DFT results

formula  case  method  remark  initial-state In 1s core-level binding energy shift relative to the In average in the defect-free film [eV]  initial-state In 1s core-level binding energy shift relative to the same atom in the defect-free structure [eV]
a-InGaZnO4 obtained at a quenching rate of 270 K ps⁻¹  In atom (bonded to 6 O; 3.85 Å from the defect) at an O vacancy holding one H (charge -1; as H on metal; the missing O was bonded to 1 In and 3 Zn; nearest metals In at 1.6 Å, In at 1.8 Å, Zn at 2.0 Å, Zn at 3.6 Å and In at 3.9 Å)  r2SCAN meta-GGA  not checked against measurements; a learned potential made the glass; metals trap two of the electrons, and in HSE06 such forms are almost never as stable as charge +1; includes a lasting rearrangement of the glass; without the cell's charged background, about 0.2 eV higher per unit of positive charge; with the core hole its sign may differ  -0.19  0.04